DFT results

crystal  space group  measured  theory  remark  result
CuAu-ordered GaAlAs2  P-4m2  -  PET-OMat-S (machine-learned potential)  -  Voigt–Reuss–Hill shear modulus 39.61 GPa; modulus of elasticity (Hill average) 98.28 GPa; ν_H 0.241; longitudinal acoustic velocity (polycrystalline average) 5.180 km s⁻¹; polycrystalline transverse sound velocity 3.027 km s⁻¹; Debye temperature from elastic constants 348.1 K
Al2InGaTe3Se  Immm  -  SevenNet-l3i5 (machine-learned potential)  -  Voigt–Reuss–Hill shear modulus 25.49 GPa; modulus of elasticity (Hill average) 63.42 GPa; maximum phonon frequency at Γ (simulation cell) 156.0 cm⁻¹; ν_H 0.244; longitudinal acoustic velocity (polycrystalline average) 3.649 km s⁻¹; polycrystalline transverse sound velocity 2.123 km s⁻¹
Ga2AlAs2Sb  P3m1  -  DFT-PBE  doubtful  Voigt–Reuss–Hill shear modulus 30.24 GPa; modulus of elasticity (Hill average) 77.11 GPa; elastic stiffness constant C11 99.21 GPa; elastic stiffness constant C12 44.41 GPa; elastic stiffness constant C13 27.51 GPa; elastic stiffness constant C33 116.9 GPa
L12 FeNi3  -  C11 = 246 GPa (298 K), C12 = 148 GPa (298 K), C44 = 124 GPa (298 K)  EAM (force field)  -  Voigt–Reuss–Hill shear modulus 69.89 GPa; modulus of elasticity (Hill average) 182.9 GPa; elastic stiffness constant C11 202.1 GPa; elastic stiffness constant C12 137.8 GPa; elastic stiffness constant C44 116.8 GPa; ν_H 0.308
WMoSO3  Amm2  -  PET-MAD-S 1.6 (machine-learned potential)  -  Voigt–Reuss–Hill shear modulus 90.98 GPa; modulus of elasticity (Hill average) 235.9 GPa; maximum phonon frequency at Γ (simulation cell) 604.7 cm⁻¹; ν_H 0.296; longitudinal acoustic velocity (polycrystalline average) 6.349 km s⁻¹; polycrystalline transverse sound velocity 3.415 km s⁻¹
Ti2ZrNbGe2Si6  C222  -  PET-MAD-S 1.6 (machine-learned potential)  -  Voigt–Reuss–Hill shear modulus 97.94 GPa; modulus of elasticity (Hill average) 233.5 GPa; maximum phonon frequency at Γ (simulation cell) 372.0 cm⁻¹; mixing energy relative to TiNbGeSi3 and TiZrGeSi3 in the C222 structure -2.839 meV atom⁻¹
PbSi2N4  Pm  -  GFN1-xTB (tight binding)  -  Voigt–Reuss–Hill shear modulus 56.93 GPa; modulus of elasticity (Hill average) 148.0 GPa; maximum phonon frequency at Γ (simulation cell) 859.7 cm⁻¹
Mg4SnSiO8  F-43m  -  DFT-PBEsol  -  Voigt–Reuss–Hill shear modulus 81.34 GPa; modulus of elasticity (Hill average) 208.7 GPa; maximum phonon frequency at Γ (simulation cell) 777.9 cm⁻¹; mixing energy relative to Mg2SnO4 and Mg2SiO4 in the Fd-3m structure 30.84 meV atom⁻¹; ν_H 0.283; longitudinal acoustic velocity (polycrystalline average) 7.963 km s⁻¹
Pb4SSeTe2  C2/m  -  PET-OMAD-S (machine-learned potential)  -  Voigt–Reuss–Hill shear modulus 25.30 GPa; modulus of elasticity (Hill average) 64.29 GPa; ν_H 0.271; longitudinal acoustic velocity (polycrystalline average) 3.125 km s⁻¹; polycrystalline transverse sound velocity 1.753 km s⁻¹; Debye temperature from elastic constants 186.7 K
Sc2AsPO8  I-4m2  -  SevenNet-0+D3(BJ) (machine-learned potential)  -  Voigt–Reuss–Hill shear modulus 67.29 GPa; modulus of elasticity (Hill average) 176.4 GPa; maximum phonon frequency at Γ (simulation cell) 1009 cm⁻¹; mixing energy relative to ScPO4 and ScAsO4 in the I41/amd structure 5.448 meV atom⁻¹; ν_H 0.311; longitudinal acoustic velocity (polycrystalline average) 7.813 km s⁻¹
GeSn3Si2N8  Pm  -  PET-OMAD-S (machine-learned potential)  -  Voigt–Reuss–Hill shear modulus 29.25 GPa; modulus of elasticity (Hill average) 82.22 GPa; maximum phonon frequency at Γ (simulation cell) 942.6 cm⁻¹; mixing energy relative to GeSi5N8 and GeSn5N8 in the Pm structure 65.17 meV atom⁻¹; ν_H 0.406; Vickers hardness (empirical model) 4.416 GPa
Mg3ZnGe2O8  P-3m1  -  rigid-ion Morse (force field)  -  Voigt–Reuss–Hill shear modulus 36.30 GPa; modulus of elasticity (Hill average) 97.88 GPa; elastic stiffness constant C11 133.8 GPa; elastic stiffness constant C12 89.24 GPa; elastic stiffness constant C13 61.40 GPa; elastic stiffness constant C33 313.9 GPa